Simulation summary

- AgVI4 in C2: r2SCAN meta-GGA maximum spin magnetic moment on a single atom 1.928 Bohr magnetons
- Ge2SnTe4 in C2/m: GAM heat of formation 0.01 eV per atom
- C4F6 in R-3m: r2SCAN meta-GGA calculated min. direct gap 6.511 eV
- Nb2CoIrNi8 in P-4m2, under uniaxial strain of +1.6% in the [100] direction: DFT (PBEsol) volume per atom 11.8 Å³/atom
- CoFe3Ni4 in P4/mmm: EAM (force field) volume per atom 11.2 Å³/atom
- IrCuAl in Imma: PET-OMAD-S (machine-learned potential) VRH shear modulus G 76.20 GPa, Young's modulus E in the Hill approximation 202.9 GPa, Hill-averaged Poisson ratio 0.331, longitudinal sound speed in the polycrystalline material 4.979 km s⁻¹, polycrystalline transverse sound velocity 2.502 km s⁻¹, elastic-constant Debye temperature TD 356.6 K
- Li2FeBr5 in Cm: DFT (PBEsol) (remark: doubtful: the gap is so narrow that the bands may be inverted) conduction-band effective mass 6.85 m₀
- Zr6SnPb in Pm-3: r2SCAN meta-GGA ρ 8.003 g/cm^3, mean nearest-neighbor separation 2.901 angstrom, lattice parameter along the a axis 5.659 angstrom, ⟨d⟩ from the Zr site to its 14 NNs 3.288 angstrom